Within DFT-PBEsol, the (110) surface of CaSnO3 [Cmcm] (12.0 Å film) is found to have an electron affinity of 4.0 eV.
NbCo6Al5 [Cmmm] was studied in SevenNet-l3i5 (machine-learned potential), where its shear modulus (Hill average) equals 69.22 GPa, its Young's modulus (Hill average) equals 183.5 GPa, its Poisson's ratio (Hill average) equals 0.325, its longitudinal speed of sound in a polycrystal equals 6.375 km/s, its transverse speed of sound in a polycrystal equals 3.244 km/s and its elastic Debye temperature equals 469.7 K.